[DFT-r2SCAN] CaCu2As2 [I4/mmm]: V/N = 18 Å^3/atom
[r2SCAN+D3(BJ)] Cs2ThBr2Cl3I [Fmm2, #42]: one-third of the trace of the high-frequency dielectric tensor = 2.944, directionally averaged long-wavelength refractive index = 1.716
[DFT-r2SCAN] Ga2GeSe [I-42d, #122]: E_form = -0.4 eV atom⁻¹
[HLE17] CaAl2P2 [R-3m]: calculated smallest direct gap = 2.154 eV
[EV93] Pb2Sn2Te3Se [Cm, #8]: effective mass of electrons = 0.16 m0
[DFT-HSE06] RbAlIn2I6 [R3]: calculated energy band gap = 2.7 eV
[MACE-MPA-0 (machine-learned potential)] AgScMnCl6 [P312, #149], lattice parameters set to KScMnCl6 values (remark: doubtful: it relaxed to a cell whose proportions differ from the given one's by over 8%): lowest optical phonon frequency at Γ (imaginary shown as negative) = -85.00 cm-1
[DFT-PBEsol] Hg2InAlI4 [P1], +1.5% biaxial strain in the (001) plane: V/N = 38 Å^3/atom
[DD-r2SCANH] Fr6Se2IBr [P-6m2], +2% biaxial strain in the (0001) plane: calculated energy band gap = 3.1 eV
[HSEsol] CeMnGe [P4/nmm, #129]: calculated energy band gap = 0.0 eV
[DFT-r2SCAN] ZnHg3Se4 [Amm2, #38]: lowest optical phonon frequency at Γ (imaginary shown as negative) = 11.16 cm-1
[DFT-HSE06] CrB-type scandium monosilicide, uniaxial [010] strain of -2%: electronic DOS in a window of about ±0.2 eV centered on the Fermi energy = 0.405 states/eV per atom, average v_F = 5.604 10⁵ m/s, strain energy E_s = 5.649 meV atom⁻¹, σ (uniaxial, tension positive) = -5.149 GPa